Crystal & Case & Method & Remark & Result \\
\hline
unsupported (110) nanosheet comprising 6 cationic layers of t-ZrO$_2$ (P42/nmc) & reference cell for hkl: 3.6 × 3.6 × 5.2 Å, O → NH substitutions per face: 1 per 26 Å² & r²SCAN+rVV10 & not checked against measurements; it may have no barrier to the lower form; only metastable & effective coordination number in cation layer 1 (counted from the surface, mean of both faces) 5.1; effective coordination number in cation layer 2 (counted from the surface, mean of both faces) 6.5; effective coordination number in cation layer 3 (counted from the surface, mean of both faces) 6.5 \\
freestanding (111)-oriented HfO$_2$ thin film 5 cation layers thick, cut from the ferroelectric orthorhombic Pca2_1 phase & polar axis c, in-plane lattice relaxed, with areas as cut, with 1 × (OH⁻ added on the positive face and H⁺ added on the negative face) per 45 Å² cell & r²SCAN+rVV10 & not checked against measurements & effective coordination number in cation layer 1 (counted from the polarization's positive face) 6.2; effective coordination number in cation layer 2 (counted from the polarization's positive face) 6.8; effective coordination number in cation layer 3 (counted from the polarization's positive face) 6.8; effective coordination number in cation layer 4 (counted from the polarization's positive face) 6.8; effective coordination number in cation layer 5 (counted from the polarization's positive face) 5.9 \\
a free-standing (101) film of 4 cation layers cut from polar orthorhombic (Pca21) Hf0.5Zr0.5O2 & polar axis c, Hf and Zr in alternate planes, bare & r²SCAN+rVV10 & not checked against measurements & effective coordination number in cation layer 1 (counted from the polarization's positive face) 5.2; effective coordination number in cation layer 2 (counted from the polarization's positive face) 6.6; effective coordination number in cation layer 3 (counted from the polarization's positive face) 6.3; effective coordination number in cation layer 4 (counted from the polarization's positive face) 4.8 \\